a-Al0.78P0.22O1.72 was studied in r2SCAN+rVV10 (remark: a learned potential made the glass; this method failed its lab check; its conductivities tend to be low), where its Allen-Feldman thermal conductivity (600 K) equals 1.36 W/(m K).
Within r²SCAN, Mo6Si29Ti20Zr45 amorphous alloy (remark: a learned potential made the glass) is found to have a density of 5.726 g/cm³, a mean coordination of 11.927, a mean bond length of 2.991 Å and a formation energy of -0.442 eV/atom.
Within r2SCAN+rVV10, a-As17Ge15Sb5Te63 (remark: a learned potential made the glass; its conductivities tend to be high) is found to have a Cahill-Pohl minimum thermal conductivity at 300 K of 0.25 W/(m K), a Cahill-Pohl minimum thermal conductivity at high temperature of 0.25 W/(m K), a longitudinal speed of sound of 2.27 km/s and a transverse speed of sound of 1.25 km/s.
Within r2SCAN+rVV10, a-Hf0.52Al0.48OxNy (N/(N+O) = 0.5) (remark: a learned potential made the glass; this method failed its lab check; its conductivities tend to be low) is found to have a Allen-Feldman thermal conductivity at 300 K of 0.785 W/(m K) and a thermal diffusivity at 300 K of 0.325 mm²/s.